compound	space group	case	theory	remark	isotropic ⁶⁹Ga hyperfine coupling a [MHz]	axial ⁶⁹Ga hyperfine coupling b (A∥ = a + 2b) [MHz]
InGaZnO4	P2/m	Li on Zn's site, Ga and Zn ordered in rows, charge +1, spin 1, about C1 symmetry, nucleus: Ga with 4 O at 1.84 to 1.87 Å, 2.66 Å from the atom with the most spin	DD-PBE0 on HSE06 geometries	the isotropic part lacks core polarization	-17.6	-0.27
GaN (gallium nitride)	-	complex formed by a vacant gallium site and an interstitial hydrogen atom, charge 0, spin 1, about Cs symmetry, nucleus: Ga with 4 N at 1.89 to 1.98 Å, 4.7 Å from the atom with the most spin	HSE06	the isotropic part lacks core polarization	-8.97	0.82
monoclinic Ga2O3	-	complex formed by a fluorine-for-oxygen substitution and a vacant gallium site, charge -1, spin 1/2, on the Ga site with 4 O at a mean 1.84 Å and the O site with 3 Ga at a mean 1.91 Å, about Cs symmetry, nucleus: Ga with 4 O at 1.82 to 1.86 Å, 4.28 Å from the atom with the most spin	DD-PBE0 on HSE06 geometries	the isotropic part lacks core polarization	-3.80	0.40
diamond cubic Si	Fd-3m	Ga on Si's site next to interstitial Fe, charge +1, spin 2, about Cs symmetry, nucleus: Ga with 4 Si at 2.34 to 2.49 Å and 1 Fe at 2.43 Å, part of the defect, 2.43 Å from the atom with the most spin	HSE06	the isotropic part lacks core polarization	-14.9	-5.21
GaAs (gallium arsenide)	-	vacant arsenic site, charge 0, spin 1/2, about Cs symmetry, nucleus: Ga with 3 As at 2.48 to 2.49 Å, with the most spin	DD-PBE0 on HSE06 geometries	this charge is never the stable one; the isotropic part lacks core polarization	1904	62.7
alpha-quartz SiO2	-	complex formed by a gallium-for-silicon substitution and a nitrogen-for-oxygen substitution, charge 0, spin 1, about C1 symmetry, nucleus: Ga with 3 O at 1.76 to 1.77 Å and 1 N at 2.00 Å, part of the defect, 2.0 Å from the atom with the most spin	r2SCAN on HSE06 geometries	the isotropic part lacks core polarization; in a test radical the isotropic part was over 25% off the all-electron value	-54.3	0.89